First-principles data

At the r2SCAN+rVV10 level, C11H10N4 [P-1] shows an electron effective mass me* at 16° to [01−1] of 0.93 m₀, a me* at 20° from the (100) plane normal of 3.1 m₀ and an electron effective mass me* at 16° to [111] of 9.5 m₀. According to r2SCAN+U, CrOF [P2_1/c] has an effective mass mn* for electrons 6° away from the c axis of 3.7 m₀, an electron effective mass along [010] of 4.1 m₀ and a me* at 6° from the (100) plane normal of 5.5 m₀. At the r2SCAN+rVV10 level, TbSm2K3Te6 [C2/m] shows an electron effective mass along [010] of 0.41 m₀, an electron mass parallel to the a-axis of 0.41 m₀ and an out-of-plane (⊥ ab) electron effective mass m* of 0.72 m₀. At the DFT (r2SCAN) level, Sr2SiF8 [C2/m] shows an electron effective mass along [010] of 0.48 m₀, an electron effective mass me* at 13° to [101] of 0.61 m₀ and an effective mass mn* for electrons 22° away from the c axis of 0.68 m₀. At the r2SCAN+rVV10 level, Ca2Cs3I2Br5 [I4/mmm] shows a conduction-band effective mass parallel to the ab plane of 0.49 m₀ and a c-axis electron effective mass of 28 m₀. At the r2SCAN+rVV10 level, SrSb2S4 [Cc] shows an electron effective mass along [010] of 0.62 m₀, an electron effective mass me* at 4° to [10−1] of 0.94 m₀ and an electron effective mass me* at 4° to [101] of 1.2 m₀. According to r2SCAN+rVV10, C9H17NO3 [P2_1] has an electron effective mass me* at 6° to [101] of 9.1 m₀, an electron effective mass along [010] of 9.2 m₀ and an electron effective mass me* at 21° to [10−1] of 33 m₀. According to DFT (r2SCAN), KBa2IrO4 [I4/mmm] has a conduction-band effective mass parallel to the ab plane of 7.0 m₀ and a c-axis electron effective mass of 28 m₀. At the r2SCAN+U+rVV10 level, CrCs2Br2Cl2 [Cmce] shows a c-axis electron effective mass of 2.2 m₀, an electron effective mass along [010] of 3.1 m₀ and an electron mass parallel to the a-axis of 5.6 m₀. At the r2SCAN+rVV10 level, Cs3TlO2 [Pmmn] shows an electron mass parallel to the a-axis of 0.34 m₀, a c-axis electron effective mass of 1.8 m₀ and an electron effective mass along [010] of 22 m₀. According to r2SCAN+U, V2Mn2MgO8 [Amm2] has a c-axis electron effective mass of 2.9 m₀, an electron effective mass along [010] of 3.2 m₀ and an electron mass parallel to the a-axis of 9.1 m₀. According to DFT (r2SCAN), PrSr2SbO6 [P2_1/c] has an electron effective mass at 4° from the normal to the ab plane of 0.54 m₀, an electron effective mass along [010] of 0.60 m₀ and an effective mass of electrons at an angle of 4° to the crystallographic a axis of 0.68 m₀.